Calculated properties

CaO₄Y₂ [Pnma, orthorhombic]; derived from a search for surface states (r2SCAN); surface-to-bulk band gap ratio (semilocal DFT) 97 %